Calculated properties

When the reaction [C5H13O2Si]* + Ru(tmm)(CO)3 → [C5H13O2Si]Ru(tmm)(CO)2* + CO (Ru(tmm)(CO)3 = tricarbonyl(trimethylenemethane)ruthenium) at a full inhibitor layer of trimethoxy(propyl)silane (bound by Si(nPr)(OMe)3 + H* → SiC5H13O2* + CH4O; 1.6 per nm²) on amorphous Ta₂O₅ with 4.7×10¹⁴ OH/cm² (1.27 nm² supercell) is calculated with HSE06-D3(BJ)//r2SCAN+rVV10 (remark: not checked against measurements; an unconfirmed saddle; one patch of a glass that a learned potential made; the slab has a lower form), the apparent barrier (transition state vs. separated reactants) is 1.23 eV and the energy barrier with respect to the adsorbed state is 1.98 eV. We ran rev-vdW-DF2 on r2SCAN+rVV10 geometries on the reaction Si-CH3 + NH3 → Si-NH2 + CH4 of one molecule with one Si-CH3 bond in amorphous organosilicate dielectric (SiCOH) averaging 0.67 methyl groups per silicon atom (simulated as Si₂₇C₁₈O₄₅H₅₄) (attack at the Si of one SiO3C1 unit, 1.84 Å bond taken as typical, leaving C attached to 3 H and 1 Si at 109°, 111° and 113° to this bond) (remark: barely checked against measurements; the glass is a bond-switching model; probably about 0.2 eV too low, to judge by coupled cluster on molecules) and found that its relative TS energy ΔE_TS (w.r.t. the gas-phase reactant and guest-free glass) is 2.23 eV and its E_a (from the molecule's lowest state next to the bond) is 2.50 eV.